First-principles data

## BeSnN2 [Pna2_1], n-type carriers
HSE06 with spin–orbit coupling results
Seebeck coefficient at 300 K (doping 1e+18 per cm³): -318 μV/K
Seebeck coefficient at 300 K (doping 1e+19 per cm³): -140 μV/K
Seebeck coefficient at 300 K (doping 1e+20 per cm³): -38 μV/K

## PrAsS [Pnma], n-type carriers
HSE06 results
Seebeck coefficient at 300 K (doping 1e+18 per cm³): -83 μV/K
Seebeck coefficient at 300 K (doping 1e+19 per cm³): -132 μV/K
Seebeck coefficient at 300 K (doping 1e+20 per cm³): -39 μV/K

## Zn2GaAsO6 [C2/c], hole carriers
r2SCAN with spin–orbit coupling results
Seebeck coefficient at 300 K (doping 1e+18 per cm³): 780 μV/K
Seebeck coefficient at 300 K (doping 1e+19 per cm³): 581 μV/K
Seebeck coefficient at 300 K (doping 1e+20 per cm³): 383 μV/K
Seebeck coefficient at 300 K (doping 1e+21 per cm³): 187 μV/K

## MgZnO2 [P3m1], hole carriers
r2SCAN with spin–orbit coupling results
Seebeck coefficient at 300 K (doping 1e+18 per cm³): 722 μV/K
Seebeck coefficient at 300 K (doping 1e+19 per cm³): 524 μV/K
Seebeck coefficient at 300 K (doping 1e+20 per cm³): 328 μV/K
Seebeck coefficient at 300 K (doping 1e+21 per cm³): 152 μV/K

## BaCaTe2 [R-3m], electrons
HSE06 with spin–orbit coupling results
Seebeck coefficient at 300 K (doping 1e+18 per cm³): -482 μV/K
Seebeck coefficient at 300 K (doping 1e+19 per cm³): -287 μV/K
Seebeck coefficient at 300 K (doping 1e+20 per cm³): -116 μV/K
Seebeck coefficient at 300 K (doping 1e+21 per cm³): -28 μV/K

## Cu2MoO4 [Fd-3m], hole carriers
HSE06 with spin–orbit coupling results
Seebeck coefficient at 300 K (doping 1e+18 per cm³): 724 μV/K
Seebeck coefficient at 300 K (doping 1e+19 per cm³): 527 μV/K
Seebeck coefficient at 300 K (doping 1e+20 per cm³): 338 μV/K
Seebeck coefficient at 300 K (doping 1e+21 per cm³): 181 μV/K

## β-arsenic telluride [R-3m], n-type carriers
r2SCAN with spin–orbit coupling results
remark: The undoped crystal's own electrons and holes change the coefficient by 10 μV/K or more up to 10¹⁸ per cm³ at 300 K, up to 10¹⁹ at 600 K and up to 10²⁰ at 900 K, and the second set's often at heavier doping and lower temperature too. Those values hang on the gap, and on giving electrons and holes the same relaxation time. r2SCAN usually makes a gap too narrow. HSE06 gives these bands a gap of 0.38 eV
Seebeck coefficient at 300 K (doping 1e+18 per cm³): -357 μV/K
Seebeck coefficient at 300 K (doping 1e+19 per cm³): -197 μV/K
Seebeck coefficient at 300 K (doping 1e+20 per cm³): -98 μV/K
Seebeck coefficient at 300 K (doping 1e+21 per cm³): -43 μV/K

## Mg3ZnO4 [R-3m], electrons
HSE06 with spin–orbit coupling results
Seebeck coefficient at 300 K (doping 1e+18 per cm³): -363 μV/K
Seebeck coefficient at 300 K (doping 1e+19 per cm³): -176 μV/K
Seebeck coefficient at 300 K (doping 1e+20 per cm³): -51 μV/K